NiPdTeO6 [P42nm, tetragonal]; r²SCAN+U; modulus of the Ni atomic spin moment with SO coupling 1.65 μ_B
GdBiOSe2 [P4/nmm]; r²SCAN+rVV10; modulus of the Gd atomic spin moment with SO coupling 6.83 μ_B
Na3Cr2ZrTe6 [C2/m, monoclinic]; r²SCAN+rVV10; modulus of the Cr atomic spin moment with SO coupling 3.50 μ_B; modulus of the Zr atomic spin moment with SO coupling 0.16 μ_B; net spin magnetisation including spin-orbit coupling 7.02 μB per formula unit
Na2NpTeO7 [Ama2, orthorhombic]; DFT-r2SCAN; modulus of the Np atomic spin moment with SO coupling 0.79 μ_B
C2H12F6N2O6P2U2 [P-1, triclinic]; r²SCAN+rVV10; modulus of the U atomic spin moment with SO coupling 1.57 μ_B; net spin magnetisation including spin-orbit coupling 1.91 μB per formula unit
Na2MnSnCl6 [R3, rhombohedral]; r²SCAN+U+rVV10; modulus of the Mn atomic spin moment with SO coupling 4.48 μ_B
PtCrSnO6 [P42nm, tetragonal]; DFT-r2SCAN; modulus of the Cr atomic spin moment with SO coupling 1.86 μ_B; net spin magnetisation including spin-orbit coupling 2.01 μB per formula unit
MnPtSi [Pnma]; DFT-r2SCAN; modulus of the Mn atomic spin moment with SO coupling 3.69 μ_B; net spin magnetisation including spin-orbit coupling 3.53 μB per formula unit